HSE06 + spin-orbit coupling run on AlxGa1−xSb (x = 0.25)–GaAs1−xSbx (x = 0.6875) heterointerface, strained to In0.9375Ga0.0625As (001) finished: Ec(second layer) - Ec(first layer) = -0.503 eV, Ev(first layer) - Ev(second layer) = 0.004 eV, calculated band gap of the first layer = 0.914 eV, calculated band gap of the second layer = 0.414 eV